Calculations on neutral interstitial hydrogen in Ga2TeSe (P-6m2) (32-atom cell, from the pure elements) with PBE+D3(BJ) (remark: doubtful) yield a formation energy E_f of 1.43 eV.

Calculations on a sheet of TaMoO4 (Pm) (1 layer) with rSCAN yield an E_vac − EF of 7.55 eV.

Calculations on Ti2NbAl8 (Cm) with r²SCAN+rVV10 yield a density of states within about 0.4 eV of the Fermi energy of 0.399 states/eV per atom.

With PBE, we obtain for the (110) surface of L10 CoPt (P4/mmm) (3.8 Å film) a magnetic moment of 1.28 Bohr magnetons per atom.

With r2SCAN, we obtain for the (110) face of CoNiGeSi (Pmm2) (8.9 Å film) (remark: doubtful: it includes the strain energy of another functional's geometry) a γ_surf of 1.10 J m⁻².

Calculations on Al2PAs (R3m) with PBEsol yield a volume per atom of 21.7 A^3/atom.

With PET-OMat-S (machine-learned potential), we obtain for orthorhombic dicalcium germanide a formation energy from the elements of -0.61 eV atom⁻¹.

Calculations on a neutral aluminum-on-phosphorus antisite defect in GaAl3PAs3 (Pm) (32-atom cell, from the pure elements) with PET-OMat-S (machine-learned potential) yield a formation energy E_f of 3.47 eV.

Calculations on a nickel substitutional on iridium in IrPt3Si4 (Pm) (1 in 4) with PBE yield a unit cell dimension a of 5.540 Å, a unit cell dimension b of 3.602 Å, a c lattice constant of 6.003 Å, a ⟨d⟩ from the doped site to its 10 NNs of 2.606 Å and a per-atom volume change ΔV/V0 of -0.774 %.

Calculations on the (100) face of Sr2Ca2SiGe (Pmn21) (4.9 Å film) with PBEsol yield an E_vac − EF of 2.11 eV.

With LDA, we obtain for the (0001) face of Nb2Mn (P-3m1) (5.7 Å film) (remark: doubtful: it includes the strain energy of another functional's geometry) a γ_surf of 2.53 J m⁻².

Calculations on antiperovskite Ca3PbO with PBE (remark: doubtful) yield an isotropic aggregate VP of 4.674 km/s, a S-wave velocity of the polycrystalline material of 2.921 km/s and a ΘD (elastic) of 336.2 K.